First-principles data

Mg2CdSe3 (Cc) by hybrid DFT (HSE06) → net magnetization 0.00 μ_B/atom
tantalum gallium carbide (Ta5Ga2C3) (R-3m, rhombohedral) by DFT (r2SCAN) → net magnetization 0.00 μ_B/atom
Sc5SeS5 (C2/m, monoclinic) by DFT (r2SCAN) → net magnetization 0.00 μ_B/atom
indium aluminum antimonide (InAlSb2) (R3m, rhombohedral) by hybrid DFT (HSE06) → net magnetization 0.00 μ_B/atom
zinc hafnium oxide (Zn3Hf2O7) (Cmc21, orthorhombic) by DFT (r2SCAN) → net magnetization 0.00 μ_B/atom
cesium copper zirconium sulfide (CsCuZrS3) (Cmcm, orthorhombic) by hybrid DFT (HSE06) → net magnetization 0.00 μ_B/atom
Hg2CuBSe4 (I-4, tetragonal) by r2SCAN+rVV10 → net magnetization 0.00 μ_B/atom
La-Ni compound La3Ni4 (Cmcm, orthorhombic) by r2SCAN+rVV10 → net magnetization 0.00 μ_B/atom
Hf3ZrN (Pm) by DFT (r2SCAN) → net magnetization 0.00 μ_B/atom
Ba-Ag-Ga compound Ba8AgGa2 (C2/m, monoclinic) by r2SCAN+rVV10 (remark: the magnetic order is undecided) → net magnetization 0.03 μ_B/atom
mercury titanium sulfide (HgTiS2) (R-3m, rhombohedral) by r2SCAN+rVV10 → net magnetization 0.00 μ_B/atom
Rh-Sn compound Rh7Sn (P4/mmm, tetragonal) by DFT (r2SCAN) → net magnetization 0.00 μ_B/atom
Tb-Rh-In compound Tb2Rh4In3 (Cmce, orthorhombic) by DFT (r2SCAN) (remark: 4f moments left out) → net magnetization 0.00 μ_B/atom
sulvanite copper tantalum telluride by hybrid DFT (HSE06) → net magnetization 0.00 μ_B/atom
scandium platinum germanide (Sc5Pt4Ge6) (Immm, orthorhombic) by DFT (r2SCAN) → net magnetization 0.00 μ_B/atom
hafnium titanium indium nitride (HfTiInN) (P-3m1, trigonal) by DFT (r2SCAN) → net magnetization 0.00 μ_B/atom
W-Al compound WAl (Pm-3m, cubic) by DFT (r2SCAN) (remark: the magnetic order is undecided) → net magnetization 0.00 μ_B/atom
cadmium aluminum bismuth telluride (CdAlBiTe) (R3m, rhombohedral) by r2SCANh → net magnetization 0.00 μ_B/atom
Fe-Co compound FeCo8 (I4/mmm, tetragonal) by DFT (r2SCAN) → net magnetization 1.94 μ_B/atom
Ba2Cu6P5 (I4/mmm) by r2SCAN+rVV10 → net magnetization 0.00 μ_B/atom
CrVO4-type titanium(III) phosphate by r2SCAN+U → net magnetization 0.00 μ_B/atom
calcium magnesium tungstate (Ca2MgWO6) (P21/c, monoclinic) by DFT (r2SCAN) → net magnetization 0.00 μ_B/atom
TlPb (R-3m) by DFT (r2SCAN) → net magnetization 0.00 μ_B/atom
Nd-Y compound Nd2Y (R-3m, rhombohedral) by DFT (r2SCAN) (remark: 4f moments left out) → net magnetization 0.00 μ_B/atom
magnesium nickel fluoride (MgNiF6) (R-3, rhombohedral) by r2SCAN+U → net magnetization 0.00 μ_B/atom
KAlTe2 (I4/mcm) by hybrid DFT (HSE06) → net magnetization 0.00 μ_B/atom
CaSr2SbO6 (P21/c, monoclinic) by DFT (r2SCAN) → net magnetization 0.10 μ_B/atom
gadolinium molybdenum oxide (Gd5Mo2O12) (C2/m, monoclinic) by DFT (r2SCAN) (remark: the magnetic order is undecided) → net magnetization 0.32 μ_B/atom
chalcopyrite CuGaSe2 (I-42d) by DFT (r2SCAN) → net magnetization 0.00 μ_B/atom
Nd3B2N3 (Cmmm) by DFT (r2SCAN) (remark: 4f moments left out) → net magnetization 0.00 μ_B/atom
silver indium gallium sulfide (Ag2InGaS4) (I-4, tetragonal) by hybrid DFT (HSE06) → net magnetization 0.00 μ_B/atom
barium silver telluride (BaAg4Te3) (Cmcm, orthorhombic) by HSEsol → net magnetization 0.00 μ_B/atom